First-principles data

Crystal & Symmetry & System & Theory & Remark & Result \\
\hline
Ta2WMo2S10 & Cm & sheet, 1 layer thick & r2SCAN+D3(BJ) & - & D(E) averaged from about 0.2 eV below to about 0.2 eV above EF 0.322 states/eV per atom \\
UCoP2 & P4/nmm & (100) surface, 3.6 Å film & DFT (LDA) & - & D(E) averaged from about 0.2 eV below to about 0.2 eV above EF 1.919 states/eV per atom; spin polarization near the Fermi level 67.76 %; highest spin magnetic moment among all atomic sites 1.473 Bohr magnetons \\
MnFe2Ga (010) surface & Immm & film thickness 4.0 Å & DFT (LDA) & - & D(E) averaged from about 0.2 eV below to about 0.2 eV above EF 1.202 states/eV per atom; spin polarization near the Fermi level -27.66 %; highest spin magnetic moment among all atomic sites 3.091 Bohr magnetons \\
Ti2Mo3 (11-20) surface & R-3m & film thickness 8.8 Å & DFT (LDA) & - & D(E) averaged from about 0.2 eV below to about 0.2 eV above EF 1.012 states/eV per atom \\
FeCo2Al3 (101) surface & P4/mmm & film thickness 5.4 Å & DFT (r2SCAN) & - & D(E) averaged from about 0.2 eV below to about 0.2 eV above EF 0.411 states/eV per atom; spin polarization near the Fermi level -12.62 %; highest spin magnetic moment among all atomic sites 2.777 Bohr magnetons \\
HfZr2N & Cmc21 & (100) surface, 4.8 Å film & hybrid DFT (HSE06) & - & D(E) averaged from about 0.2 eV below to about 0.2 eV above EF 0.610 states/eV per atom \\
TaCrAlC (11-20) surface & P-6m2 & film thickness 7.4 Å & N12 & - & D(E) averaged from about 0.2 eV below to about 0.2 eV above EF 0.756 states/eV per atom; spin polarization near the Fermi level 10.94 %; highest spin magnetic moment among all atomic sites 2.296 Bohr magnetons \\
Heusler MnFe2Al & Fm-3m & (110) surface, 7.9 Å film & vdW-DF-cx & not the ground state & D(E) averaged from about 0.2 eV below to about 0.2 eV above EF 1.337 states/eV per atom; spin polarization near the Fermi level 14.99 %; highest spin magnetic moment among all atomic sites 1.978 Bohr magnetons \\
ZrCuGa (100) surface & Pnma & film thickness 12.9 Å & DFT (LDA) & - & D(E) averaged from about 0.2 eV below to about 0.2 eV above EF 0.859 states/eV per atom \\
Ta2W & P-3m1 & (11-20) surface, 9.1 Å film & TM & - & D(E) averaged from about 0.2 eV below to about 0.2 eV above EF 0.982 states/eV per atom \\
Ru2CuAl3 (100) surface & P4/nmm & film thickness 4.2 Å & DFT (r2SCAN) & - & D(E) averaged from about 0.2 eV below to about 0.2 eV above EF 0.644 states/eV per atom \\
Ca4AuZn & P4/mmm & - & hybrid DFT (HSE06) & - & D(E) averaged from about 0.2 eV below to about 0.2 eV above EF 0.606 states/eV per atom \\